Calculated properties

## Si substituting for Al at the Σ7 (321)[-111] symmetric tilt grain boundary in CsCl-type NiAl, on the Al site under the strongest compression, 1 solute/0.92 nm²
DFT-r2SCAN results
remark: not checked against measurements
impurity segregation energy with respect to a substitutional lattice site in bulk NiAl (negative if bound): -0.53 eV